First-principles data

compound & symmetry & method & result \\
\hline
tetragonal Ba$_{5}$Au$_{2}$Ga & I4/mcm & r2SCAN meta-GGA & mean Bader basin volume (Ba) 34.9 Å³; mean Bader basin volume (Au) 39.7 Å³; mean Bader basin volume (Ga) 54.9 Å³ \\
orthorhombic Y$_{6}$NiPt & Pmc2$_{1}$ & r2SCAN meta-GGA & mean Bader basin volume (Y) 24.1 Å³; mean Bader basin volume (Ni) 34.4 Å³; mean Bader basin volume (Pt) 40.1 Å³ \\